DFT results

We ran r2SCAN on monoclinic Fe2Pd2PtAl (#10) and found that its formation energy is -0.45 eV/atom.
We ran r2SCAN on hexagonal lanthanum oxide (#164) and found that its formation energy is -3.68 eV/atom. Experimentally, it has a formation enthalpy of -1793.7 kJ/mol (A-type hexagonal).
When hexagonal BeCN2 (#185) is calculated with r2SCAN, the formation energy is -0.60 eV/atom.
When trigonal SrIr2P2 (#154) is calculated with r2SCAN+rVV10, the formation energy is -1.02 eV/atom.
We ran r2SCAN+rVV10 on orthorhombic Th2TeSe3 (#31) and found that its formation energy is -1.91 eV/atom.
When PbSb2O6-type calcium metaantimonate (#162) is calculated with PBE0, the formation energy is -1.93 eV/atom.
When monoclinic Li8Zn4Al2VSbS16 (#3) is calculated with r2SCAN+rVV10, the formation energy is -1.14 eV/atom.
We ran r2SCAN on rhombohedral Ti8Ga2C4Bi3 (#146) and found that its formation energy is -0.70 eV/atom.
We ran r2SCAN on Th7Co4Si9 (P-6) and found that its formation energy is -0.72 eV/atom.
We ran r2SCAN+U on monoclinic Ce8Pt2HfO20 (#5) and found that its formation energy is -3.32 eV/atom.
We ran r2SCAN+rVV10 on tetragonal ZnGa2SiAs4 (#111) and found that its formation energy is -0.33 eV/atom.
When triclinic calcium pyroarsenate (#2) is calculated with r2SCAN, the formation energy is -2.28 eV/atom.